Calculated properties

With HSE06 on r2SCAN+rVV10 geometries, we obtain for a 5-layer stack of BN in Ab Ba Ac Cb Bc stacking (sites lettered from the bottom, anions in capitals) (remark: not checked against measurements) a mean electrostatic potential at layer 2's atoms minus layer 1's (from the bottom) of 23.3 mV, a mean electrostatic potential at layer 3's atoms minus layer 2's (from the bottom) of 116.2 mV, a mean electrostatic potential at layer 4's atoms minus layer 3's (from the bottom) of 116.0 mV and a mean electrostatic potential at layer 5's atoms minus layer 4's (from the bottom) of -18.6 mV.
With PBEsol ΔSCF on r2SCAN+rVV10 geometries, we obtain for an O atom (bonded to 2 H, and to Zn of the surface; donating an H bond to O) of intact adsorbed H2O on InGaZnO4 (amorphous, bare surface) (coverage 0.86 per nm²) (remark: not checked against measurements; one small patch, and a learned potential made the glass; at best metastable, as a reacted form is lower) a core-level O 1s binding-energy shift (relative to O bonded to 2 H in gaseous H2O) of -0.44 eV.
With r2SCAN+rVV10, we obtain for a Cr atom (in C5CrO5; bonded to 5 C, and to 3 Ru of the surface) of reacted Cr(CO)6 (split into C5CrO5 (on Ru) and CO (on Ru)) on (0001) face of ruthenium with 25% of its hcp hollows filled by oxygen in a 2×2 superstructure (coverage 0.99 per nm²) (remark: other products may be lower) a shortest bond length Cr-C of 1.85 Å, a longest bond length Cr-C of 1.91 Å, a shortest bond length Cr-Ru (to the surface) of 2.69 Å, a longest bond length Cr-Ru (to the surface) of 2.70 Å and a height above the adsorbate-free surface's top heavy atom of 1.2 Å.
Calculations on the electron-attachment-induced fragmentation of vapor-phase GeF3Br into GeF2Br⁻ and neutral F with PBE0-D3(BJ)//ωB97X-D3(BJ) (remark: not checked against measurements) yield a thermochemical threshold energy at 0 K of 1.27 eV.
Calculations on antipolar HfO2 (orthorhombic, Pbca, No. 61) with site occupancies of 12.5% Sc (cation) and 6.25% F (anion) (stress-free, one quasi-random Hf28Sc4O60F4 cell) with DFT (r2SCAN) (remark: not checked against measurements) yield a shortest edge of the pseudocubic cell of 5.007 Å, a middle edge of the pseudocubic cell of 5.075 Å and a longest edge of the pseudocubic cell of 5.225 Å.
Calculations on the reaction cyclo[C(CH2CH3)(O)CHCHCHCH]* → (EtCp)* + O* on Ni(111) with optB88-vdW//rev-vdW-DF2 (remark: not checked against measurements) yield a reaction energy (each species adsorbed separately) of -0.98 eV.
Calculations on the gas-phase dissociative ionization e⁻ + La(vinyl)Cl2 → La(vinyl)Cl⁺ + Cl + 2 e⁻ with r2SCAN-D4//ωB97X-D3(BJ) (remark: not checked against measurements) yield a thermochemical threshold energy at 0 K of 10.68 eV.
With DFT (PBEsol), we obtain for H atoms dispersed at random in the lattice interstices of cubic cobalt disilicide in Fm-3m (2.9 per 100 lattice sites) a shortest distance from H to the nearest H of 2.47 Å, a shortest distance from H to the nearest Co of 1.47 Å, a shortest distance from H to the nearest Si of 1.90 Å, a shortest distance from Co to the nearest Co of 3.64 Å, a shortest distance from Co to the nearest Si of 2.24 Å and a shortest distance from Si to the nearest Si of 2.51 Å.
Calculations on cubic caesium in Im-3m (r2SCAN structure) with LAK + Boltzmann transport with a constant mean free path (remark: not checked against measurements) yield a transverse orbital magnetoresistance Δρ/ρ (averaged over three axes, with field times mean free path at 100 T nm) of 0.012 %, a transverse orbital magnetoresistance Δρ/ρ (averaged over three axes, with field times mean free path at 1000 T nm) of 0.41 %, a longitudinal orbital magnetoresistance Δρ/ρ (averaged over three axes, with field times mean free path at 100 T nm) of 0.008 % and a longitudinal orbital magnetoresistance Δρ/ρ (averaged over three axes, with field times mean free path at 1000 T nm) of 0.27 %.
With r2SCAN ΔSCF on HSE06 geometries, we obtain for a Si atom (bonded to 3 O at 1.62 to 1.64 Å and 1 C at 1.87 Å; 3.2 Å from the defect's centre; 1.2 Å into the amorphous SiO2 from the interface at the C face (000-1) of 4H-SiC) at interstitial H (charge 0; spin moment 1 μB; 0.3 Å into the amorphous SiO2 from the interface at the C face (000-1) of 4H-SiC) in a stack of SiO2 on the (0001) and (000-1) surfaces of 4H-SiC (remark: atoms' shifts narrowly missed their lab check; one small model of the interface; the mean of any spin-split line; the frozen core made Si's shifts 12% too large in test molecules; includes this model's interface dipole) a core-level Si 2p binding-energy shift (relative to the mean line inside the 4H-SiC without the defect) of 1.88 eV.
Calculations on bis(ethylcyclopentadienyl)ruthenium adsorbed on a full inhibitor layer of hexafluoroacetylacetone (enol) (bound by Hhfac + NH2* → C5HO2F6* + NH3; 1.7 per nm²), less one molecule per cell, on a-Si3N4 with 4.3 NH2/nm² and 4.3 NH/nm² (1.16 nm² cell) with transition-state theory on rev-vdW-DF2//r2SCAN+rVV10 (remark: not checked against measurements; one patch of a glass that a learned potential made; the slab has a lower form; with estimated vibrations) yield a Arrhenius activation energy of molecular desorption (250 °C) of 0.97 eV, a log10 of the rate constant of molecular desorption in s⁻¹ (150 °C) of 6.7, a log10 of the rate constant of molecular desorption in s⁻¹ (250 °C) of 8.9 and a log10 of the rate constant of molecular desorption in s⁻¹ (350 °C) of 10.4.
With r2SCAN-D4/SMD//B3LYP-D4 with no outer waters and a literature proton hydration energy, we obtain for the aqueous equilibrium [SbCl3(OH)]⁻ + Cl⁻ + H⁺ ⇌ [SbCl4(H2O)]⁻ (remark: not checked against measurements, and ωB97M-V/SMD's mean absolute error on binding constants is 8.1 log units) a log10 of the equilibrium constant at 25 °C of 5.1.
With r2SCAN+rVV10, we obtain for a bilayer of α-In2Se3-type Ga2S3 (fourfold side up) on α-In2Se3-type Ga2S3 (fourfold side down) in AbBcA CaBbC stacking (sites lettered from the bottom, anions in capitals) (remark: not checked against measurements) a valence band maximum relative to the vacuum above (at 0.31 of the way from Γ to M) of -5.541 eV, a share of the valence band maximum on layer 1 from the bottom of 50 %, a share of the valence band maximum on layer 2 from the bottom of 50 %, a conduction band minimum relative to the vacuum above (at M) of -3.528 eV, a share of the conduction band minimum on layer 1 from the bottom of 50 % and a share of the conduction band minimum on layer 2 from the bottom of 50 %.
With DD-RSH-CAM, we obtain for Sn replacing Nb (SnNb) in B-diniobium pentoxide (remark: the carriers may be the host's own; a charge may not be stable; this method missed its lab check) a transition level above valence band (+1/0) of 1.04 eV and a transition level below conduction band (+1/0) of 3.93 eV.
With DFT (r2SCAN), we obtain for a complex of Mn replacing Ga and a H interstitial defect (Mn_Ga–H_i) in α-gallium mononitride (charge 0, C3v symmetry, atom: the defect's H, with 1 N and 1 Mn as neighbours) an on-site force constant (stiffest axis, with all other atoms held) of 40.4 eV/Å², an on-site force constant (middle axis, with all other atoms held) of 1.68 eV/Å², an on-site force constant (softest axis, with all other atoms held) of 1.68 eV/Å² and a harmonic zero-point energy with H less that with D of 82 meV.
Calculations on CF on fluorinated m-HfO2(-111), surface F density 18.3 × 10¹⁴ cm⁻² (coverage 0.76 per nm², reacted: CF2 (with F from the surface, on Hf)) with rev-vdW-DF2//r2SCAN+rVV10 (remark: not checked against measurements; the surface is metastable, as it has a lower form; other products may be lower) yield a reactive adsorption energy from the gas (negative if exothermic) of -1.26 eV.